Computed values

Cu5 Rh1 [P4/mmm, #123] by r2SCAN+rVV10 => density of states within about 0.2 eV of the Fermi level 0.631 states/eV per atom
Ba3 O9 Ta1 Ti2 [P-3m1, #164] by TASK => density of states within about 0.4 eV of the Fermi level 0.232 states/eV per atom
Br1 F2 Rb1 [R-3m, #166] by HSE06 => lattice constant a 4.597 Å, lattice constant c 18.34 Å, density 3.019 g/cm³, mean distance to the nearest neighbour 2.188 Å, shortest distance between two atoms 1.960 Å
Ge1 Ni3 S4 [I-42m, #121], Sb incorporated on the Ni sublattice (site 1 of 2), 1/12 substitution by PBEsol+DMFT => largest lasting moment of a d shell in the paramagnet 0.280 μB, largest instantaneous moment of a d shell 1.061 μB
Cu1 O1 S1 Sc1(11-20) [R-3m, #166], thickness t = 7.2 Å by r2SCAN+rVV10 => calculated smallest direct gap 1.305 eV
Bi1 Sc1 Se3 [P2_1/m, #11] by LDA (remark: doubtful: it includes the strain energy of another functional's geometry) => energy of formation -1.1 eV per atom
C2 U1 V1(100) [Pnma, #62], thickness t = 11.0 Å by PBEsol => work function 3.5 eV
MnCo4Ga3 [R-3m], Al substituting for Ga (14-fold site), 1 in 12 by r²SCAN => density of states within about 0.4 eV of the Fermi level 0.577 states/eV per atom, net spin moment of the cell 21.97 μB, largest spin moment on one atom 3.175 μB
F6 Ga1 Tl1 [R-3, #148], Hg incorporated on the Tl sublattice, 1/4 substitution by r2SCAN+D3(BJ)-ATM => calculated widest gap near the Fermi level 2.721 eV, calculated gap between filled and empty levels 0.000 eV
V4AuC2S [P-6m2], neutral S-on-Au antisite, 32-atom cell, from the pure elements by BEEF-vdW => defect formation energy -0.4 eV
O6 Ru1 Sc1 Sr2 [R-3, #148], neutral Sr vacancy defect, supercell of 30 atoms by r²SCAN (remark: not the ground state) => largest spin moment on one atom 1.605 μB
La2 Sc1 Zn1(110) [P4mm, #99], thickness t = 10.0 Å by r2SCAN+SOC => calculated band gap 0.0 eV
Si2 Ta1 [P3_212, #153], Mg incorporated on the Si sublattice, 1/18 substitution by MN15-L => density of states within about 0.4 eV of the Fermi level 0.267 states/eV per atom
Br2 Cl4 Tl2 Zr1 [C2/m, #12] by WC => transverse speed of sound in a polycrystal 0.864 km/s, elastic Debye temperature 94.34 K
Br1 Cl4 In1 K4 [Cm, #8] by PET-OMAD-S (machine-learned potential) => energy of formation -1.7 eV per atom
C4 Si1 Ta4 Ti3 [P3m1, #156], neutral Ti vacancy defect (site 2 of 3), supercell of 48 atoms by r2SCAN+SOC => density of states within about 0.4 eV of the Fermi level 0.450 states/eV per atom
As1 Ga1 Si1 Te1 [P3m1, #156], 2D sheet, 2 ML by rev-vdW-DF2 (remark: doubtful) => ionization potential 5.4 eV
Sc1 Se2 Y1 [R3m, #160], neutral Y vacancy defect, supercell of 28 atoms by r²SCAN => density of states within about 0.4 eV of the Fermi level 0.407 states/eV per atom
Hf2 S3 Se3 Zr1 [Cm, #8] by LDA => hole mass (harmonic mean over directions) 0.606 m_e
As1 Bi1 Hg1(11-20) [P3m1, #156], thickness t = 6.1 Å by r²SCAN => ionization potential 4.5 eV
P1 Si1 Ta1 [P4/nmm, #129] by HISS => density of states within about 0.2 eV of the Fermi level 0.165 states/eV per atom
La1 Si1 Zn1 [P-6m2, #187], Au incorporated on the Zn sublattice, 1/8 substitution by r2SCAN+SOC => substitution energy -0.6 eV
Ir1 Pt1 Si2 Y1 [P4/nmm, #129], neutral Si vacancy defect (5-fold site), relative to the pure elements, supercell of 40 atoms by PBEsol => defect formation energy 4.1 eV
Sn2Ge2S3Se5 [Pm], sheet, 2 layers by HSE06+D3 (remark: doubtful) => ionization potential 6.6 eV